α-cristobalite SiO2(101) with 4.9 single silanols per nm², V atom (in ClHO2V; bonded to 2 O and Cl, and to O of the surface) of the adsorbed product of the step O-VOCl2* + H2O → O-VOCl(OH)* + HCl (earlier: VOCl3 binds at O-H and loses Cl as HCl), coverage 0.61 per nm² by HSE06 ΔSCF on r²SCAN+rVV10 geometries (remark: not checked against measurements; the product may have lower forms; less sure, as electrons probably drifted into a level that the hole pulls down; less sure for a transition metal in a compound) → V 2p3/2 core-level shift relative to V bonded to O and 3 Cl in gas-phase VOCl₃ -0.77 eV